Computed values

r²SCAN+rVV10 predicts that RhVS4 [Ima2] has a V/N of 18 Å³/atom. r²SCAN gives Rb2K4NaMg8Ga8NH2O2F48 [P1] a heat of formation of -3.1 eV per atom. r²SCAN gives AgF2 [Cmce] a magnetization M of 0.0 μB per atom. r²SCAN predicts that LaMn2Al2B [P4/mmm] has a ρ_calc of 5.10 g/cm³, a formation energy ΔEcp relative to the most competing phases of 107 meV per atom, a cohesive energy Ec of 4.28 eV per atom and a DOS at EF of 0.39 per eV per atom. r²SCAN predicts that Ti7SiN8 [Fm-3m] has a K0 of 290 GPa. r²SCAN+DMFT at 300 K with a fixed double counting predicts that Co2Rh3 [P-3m1] (double counting: fixed, bands: r2scan, kelvin: 300) has a magnetic-ion character at the poorer band edge in DMFT, set to 0 if gapless or if a wide band determines the gap of 0.00 %. r²SCAN gives monoclinic WO2 [P21/c] a heat of formation of -2.1 eV per atom. As measured, it has a formation enthalpy of -137 kcal/mol, or -1.98 eV/atom. r²SCAN predicts that Cu2Be2GeO5 [Cc] has a heat of formation of -1.8 eV per atom. r²SCAN+rVV10 gives SiO [Pmna] a V/N of 16 Å³/atom. r²SCAN predicts that AgGaS2 [P63/mmc] has a theoretical energy band gap of 0.3 eV. Experimentally, AgGaS2 (I-42d) has a band gap of 2.56 eV. r²SCAN predicts that MgZr8Pb3C6 [P63/mcm] has a K0 of 137 GPa. r²SCAN+U gives Cu2GeO4 [I41/a] a shear modulus μ of 44 GPa and an elastic modulus (E) of 116 GPa. r²SCAN+rVV10 predicts that BiGeSe4 [P63/mmc] has a ρ_calc of 6.53 g/cm³, a formation energy ΔEcp relative to the most competing phases of 281 meV per atom, a cohesive energy Ec of 2.95 eV per atom and a DOS at EF of 0.37 per eV per atom. r²SCAN+rVV10 gives CrTi3Se6S2 [C2/m] a heat of formation of -1.2 eV per atom. r²SCAN gives the (10-11) face of alpha-Ti3SiC2 a specific surface energy of 2.3 J/m². r²SCAN gives the (101) surface of LaCoSi2 [Cmcm] a work function of 3.6 eV.